Relaxed structures from a DFT study of the etch step *Ga + *NH2 + HCl(g) → *Ga-Cl + NH3(g) (HCl turning NH2 into NH3) on GaN(0001), with NH2 on three in four of the top Ga atoms and NH3 on the rest

They can include metastable forms and reference structures, such as a clean host or a free molecule. Learned potentials proposed many of the starting structures, and made any amorphous part.

A slab (ClGa48H34N59), relaxed in r2SCAN+rVV10 with the first 57 atoms held:
142
Lattice="11.0056 0 0 -5.5028 9.5311 0 0 0 27.5" pbc="T T F"
H 1.828 0.011 6
H -0.904 1.588 6
H 1.828 3.165 6
H 7.331 3.188 6
H 4.598 4.766 6
H 7.33 6.342 6
H 1.828 6.365 6
H -0.904 7.942 6
H 1.828 9.52 6
N 7.339 0.003 7.02
N 4.586 1.588 6.954
N 10.085 1.588 7.02
N 1.836 3.18 7.02
N 7.339 3.174 7.02
N -0.917 4.766 6.954
N 4.582 4.766 7.02
N -3.667 6.357 7.02
N 1.836 6.351 7.02
N -0.921 7.943 7.02
N 4.586 7.943 6.954
N -3.667 9.528 7.02
Ga 3.708 0.068 7.603
Ga 0.917 1.588 7.64
Ga 6.342 1.589 7.604
Ga 3.708 3.109 7.603
Ga -1.795 3.245 7.604
Ga 0.839 4.766 7.603
Ga 6.42 4.766 7.64
Ga -1.795 6.286 7.603
Ga 3.708 6.422 7.603
Ga 0.917 7.943 7.64
Ga 6.342 7.943 7.603
Ga 3.708 9.463 7.604
N 3.668 0 9.56
N 9.171 0 9.56
N 0.917 1.589 9.56
N 6.42 1.589 9.56
N -1.834 3.177 9.56
N 3.668 3.177 9.56
N 0.917 4.766 9.56
N 6.42 4.766 9.56
N -1.834 6.354 9.56
N 3.668 6.354 9.56
N -4.586 7.943 9.56
N 0.917 7.943 9.56
Ga 1.834 0 10.198
Ga 7.337 0 10.198
Ga -0.917 1.589 10.198
Ga 4.586 1.589 10.198
Ga 1.834 3.177 10.198
Ga 7.337 3.177 10.198
Ga -0.917 4.766 10.198
Ga 4.586 4.766 10.198
Ga -3.669 6.354 10.198
Ga 1.834 6.354 10.198
Ga -0.917 7.943 10.198
Ga 4.586 7.943 10.198
N 1.833 0.005 12.141
N -0.913 1.585 12.137
N 4.585 1.589 12.144
N 1.829 3.175 12.137
N 7.336 3.181 12.136
N -0.918 4.764 12.147
N 4.591 4.764 12.134
N 1.832 6.359 12.138
N 7.335 6.352 12.141
N 4.588 7.944 12.144
N 1.832 9.528 12.138
N -0.913 7.941 12.151
Ga 3.664 0.003 12.781
Ga 9.168 0.003 12.786
Ga 0.915 1.59 12.805
Ga 6.425 1.591 12.783
Ga 3.663 3.183 12.78
Ga 9.169 3.166 12.785
Ga 0.923 4.767 12.785
Ga 6.419 4.764 12.801
Ga -1.841 6.349 12.781
Ga 3.669 6.348 12.779
Ga -4.58 7.946 12.79
Ga 0.927 7.944 12.798
N 3.67 0 14.743
N 9.163 -0.001 14.728
N 0.916 1.59 14.739
N 6.427 1.591 14.719
N 3.66 3.183 14.716
N 9.171 3.161 14.724
N 0.923 4.772 14.726
N 6.421 4.767 14.735
N -1.841 6.35 14.745
N 3.665 6.346 14.712
N -4.575 7.951 14.733
N 0.924 7.946 14.753
Ga 4.594 1.606 15.298
Ga -0.913 4.748 15.299
Ga -0.913 7.938 15.295
Ga 4.583 7.935 15.29
Ga 1.831 0.015 15.418
Ga 7.341 0.011 15.417
Ga 10.094 1.575 15.405
Ga 1.83 3.178 15.4
Ga 7.337 3.186 15.4
Ga 4.588 4.763 15.395
Ga 1.844 6.352 15.411
Ga 7.314 6.352 15.414
N 1.928 0.192 17.307
N 7.292 0.169 17.313
N 10.12 1.399 17.312
N 4.6 1.708 17.285
N 1.707 3.205 17.309
N 7.451 3.232 17.308
N -0.925 4.616 17.289
N 4.594 4.655 17.303
N 7.152 6.35 17.313
N 1.987 6.358 17.315
N 4.586 7.887 17.277
H 4.596 2.719 17.534
H 3.756 1.247 17.641
H 5.444 1.254 17.648
H 1.827 2.231 17.6
H 7.394 2.258 17.618
H -1.788 4.102 17.554
H -0.069 4.095 17.562
H 5.383 5.21 17.632
H 3.73 7.397 17.585
H 5.427 7.366 17.575
Cl -0.921 7.928 17.601
H 4.612 8.862 17.61
H 8.209 0.133 17.74
H 1.014 0.224 17.744
H 9.296 1.83 17.72
H -0.114 1.942 17.689
H 2.511 3.673 17.716
H 6.609 3.652 17.693
H 3.788 5.171 17.655
H -0.921 5.535 17.727
H 1.713 5.455 17.692
H 7.46 5.458 17.691
H -3.235 7.034 17.731
H 1.318 7.007 17.713
H -3.045 8.992 17.763
H 1.231 8.984 17.759

A slab (ClGa48H34N59), relaxed in r2SCAN+rVV10 with the first 57 atoms held:
142
Lattice="11.0056 0 0 -5.5028 9.5311 0 0 0 27.5" pbc="T T F"
H 1.828 0.011 6
H -0.904 1.588 6
H 1.828 3.165 6
H 7.331 3.188 6
H 4.598 4.766 6
H 7.33 6.342 6
H 1.828 6.365 6
H -0.904 7.942 6
H 1.828 9.52 6
N 7.339 0.003 7.02
N 4.586 1.588 6.954
N 10.085 1.588 7.02
N 1.836 3.18 7.02
N 7.339 3.174 7.02
N -0.917 4.766 6.954
N 4.582 4.766 7.02
N -3.667 6.357 7.02
N 1.836 6.351 7.02
N -0.921 7.943 7.02
N 4.586 7.943 6.954
N -3.667 9.528 7.02
Ga 3.708 0.068 7.603
Ga 0.917 1.588 7.64
Ga 6.342 1.589 7.604
Ga 3.708 3.109 7.603
Ga -1.795 3.245 7.604
Ga 0.839 4.766 7.603
Ga 6.42 4.766 7.64
Ga -1.795 6.286 7.603
Ga 3.708 6.422 7.603
Ga 0.917 7.943 7.64
Ga 6.342 7.943 7.603
Ga 3.708 9.463 7.604
N 3.668 0 9.56
N 9.171 0 9.56
N 0.917 1.589 9.56
N 6.42 1.589 9.56
N -1.834 3.177 9.56
N 3.668 3.177 9.56
N 0.917 4.766 9.56
N 6.42 4.766 9.56
N -1.834 6.354 9.56
N 3.668 6.354 9.56
N -4.586 7.943 9.56
N 0.917 7.943 9.56
Ga 1.834 0 10.198
Ga 7.337 0 10.198
Ga -0.917 1.589 10.198
Ga 4.586 1.589 10.198
Ga 1.834 3.177 10.198
Ga 7.337 3.177 10.198
Ga -0.917 4.766 10.198
Ga 4.586 4.766 10.198
Ga -3.669 6.354 10.198
Ga 1.834 6.354 10.198
Ga -0.917 7.943 10.198
Ga 4.586 7.943 10.198
N 4.593 1.598 12.139
N 10.08 1.589 12.13
N 1.835 3.185 12.133
N 7.338 3.183 12.135
N -0.916 4.764 12.143
N 4.592 4.766 12.138
N 7.339 6.345 12.141
N 1.828 6.355 12.142
N -0.909 7.935 12.146
N 4.58 7.939 12.144
N 1.83 9.523 12.137
N 1.834 0.002 12.162
Ga 3.701 0.004 12.742
Ga 9.163 0.004 12.789
Ga 0.895 1.622 12.755
Ga 6.438 1.593 12.789
Ga -1.837 3.181 12.805
Ga 3.667 3.188 12.791
Ga 0.912 4.768 12.813
Ga 6.421 4.758 12.814
Ga -1.834 6.341 12.805
Ga 3.658 6.342 12.791
Ga 0.926 7.939 12.815
Ga 6.409 7.914 12.758
N 3.688 0.013 14.73
N 9.162 0.001 14.719
N 0.901 1.609 14.71
N 6.435 1.588 14.716
N 3.67 3.183 14.723
N 9.175 3.164 14.729
N 0.928 4.752 14.744
N 6.427 4.77 14.746
N -1.838 6.347 14.741
N 3.66 6.347 14.726
N 6.417 7.939 14.744
N 0.908 7.94 14.766
Ga 1.832 0.023 15.016
Ga 4.615 1.622 15.32
Ga 4.553 7.941 15.316
Ga 7.334 0.002 15.423
Ga 10.073 1.589 15.416
Ga 1.847 3.176 15.43
Ga 7.353 3.185 15.422
Ga -0.9 4.744 15.447
Ga 4.594 4.768 15.408
Ga 1.829 6.341 15.431
Ga 7.346 6.334 15.444
Ga -0.925 7.915 15.357
N 7.313 0.145 17.316
N 10.211 1.327 17.299
N 4.765 1.705 17.292
N 2.035 2.83 17.273
N 7.467 3.221 17.313
N 4.642 4.666 17.312
N -0.947 4.816 17.306
N 1.921 6.382 17.337
N 7.13 6.45 17.327
N 4.551 7.906 17.291
H 4.825 2.711 17.539
H 5.621 1.194 17.568
H 0.168 1.492 17.585
H -1.71 4.221 17.629
H 5.426 5.247 17.616
H 3.675 7.449 17.596
H 5.376 7.367 17.605
Cl -1.091 8.184 17.573
H 4.592 8.89 17.611
H 8.249 0.346 17.659
H 3.951 1.304 17.746
H 7.42 2.268 17.668
H 2.856 3.281 17.664
H 6.67 3.694 17.726
H 3.83 5.123 17.717
H 1.9 5.418 17.666
H 7.622 5.661 17.746
H 1.039 6.757 17.686
H -3.323 7.24 17.654
H 9.675 2.043 17.785
H -0.097 4.504 17.754
H 1.518 8.817 17.766
H 1.276 3.057 17.911
H -0.729 3.573 19.856
N 0.274 3.688 19.945
H 0.417 4.667 20.17
H 0.564 3.154 20.756
